With r2SCAN, we obtain for an O atom (bonded to 2 In and 1 Ga; to 3 In and 1 Ga without the defect; 2.51 Å from the defect) at an O vacancy holding two H (charge +2; as one H on metal and a hydroxyl; the missing O was bonded to 2 In and 1 Ga; nearest metals Ga at 1.7 Å, In at 2.0 Å, In at 2.3 Å, In at 3.6 Å and Zn at 4.6 Å) in InGaZnO$_{4}$ in a low-density amorphous state at 4.75 g/cm³ (remark: not checked against measurements; a learned potential made the glass; without the cell's charged background, about 0.2 eV higher per unit of positive charge; with the core hole its sign may differ) an initial-state O 1s binding energy relative to the average for oxygen in the defect-free film of -0.03 eV and an initial-state O 1s core-level binding energy shift relative to the same atom in the defect-free structure of 0.44 eV.